interstitial O near the a-Al2O3/a-In3GaZn2O8 interface, 1.4 Å into the amorphous Al2O3 from interface 2, bonded to 1 Al + 2 O at charge +2, bonded to 3 Al + 1 In at charge -2 by hybrid DFT (HSE06) (remark: one site in one model; the glass itself may hold the carrier; this method missed its lab check) -> transition level above valence band of amorphous In3GaZn2O8 (+1/0) 0.17 eV, transition level below conduction band of amorphous In3GaZn2O8 (+1/0) 2.09 eV, transition level above valence band of amorphous Al2O3 (+1/0) 0.61 eV, transition level below conduction band of amorphous Al2O3 (+1/0) 4.83 eV